DFT results

| compound | space group | theory | formation enthalpy [eV atom⁻¹] |
|---|---|---|---|
| Ga<sub>3</sub>AsS<sub>3</sub> | Cmc2<sub>1</sub>, no. 36 | r²SCAN+rVV10 | -0.69 |